[HSE] IrSiP (Pmn2_1, No. 31): theoretical minimum direct band gap = 1.14 eV
[HSE] In2TeO6 (indium tellurate) (P4_2/mnm, No. 136): theoretical minimum direct band gap = 2.56 eV, density = 6.81 g cm⁻³, energy above the lowest-energy combination of other phases = 25 meV per atom
[HSE] Cu2SiTe3 (Cmc2_1, No. 36): theoretical minimum direct band gap = 1.36 eV
[HSE] Ag2CdSiTe4 (I-42m, No. 121): theoretical minimum direct band gap = 1.11 eV
[HSE] NH4MgF3 (P-4m2, No. 115): theoretical minimum direct band gap = 9.21 eV
[HSE] Y2BeO4 (Pnma, No. 62): theoretical minimum direct band gap = 5.76 eV, theoretical E_g (with SOC) = 5.76 eV
[HSE] Si13As9 (C2/m, No. 12): theoretical minimum direct band gap = 1.63 eV
[HSE06+D3] COS (carbonyl sulphide) (R3m, No. 160): theoretical minimum direct band gap = 6.25 eV, density = 1.54 g cm⁻³, energy above the lowest-energy combination of other phases = 197 meV per atom
[HSE] Ba6SnNb4O18 (R-3m, No. 166): theoretical minimum direct band gap = 4.77 eV
[HSE] Ag2Bi4WO10 (Pc, No. 7): theoretical minimum direct band gap = 2.29 eV
[HSE] skutterudite Sn3Ir2S3: theoretical minimum direct band gap = 1.40 eV
[HSE] Si3As4O12 (R3c, No. 161): theoretical minimum direct band gap = 5.96 eV, theoretical E_g (with SOC) = 5.95 eV
[HSE] C (Fd-3m): theoretical minimum direct band gap = 7.01 eV; vs experiment: smallest direct gap = 7.3 eV (diamond, Γ25'v to Γ15c)
[HSE] Si11As4 (F-43m, No. 216): theoretical minimum direct band gap = 1.19 eV
[HSE] Sn16Te7O40 (P1, No. 1): theoretical minimum direct band gap = 0.75 eV
[r2SCAN+U] RhVO4 (rhodium orthovanadate) (Cmcm, No. 63): theoretical minimum direct band gap = 1.00 eV, theoretical E_g (with SOC) = 0.81 eV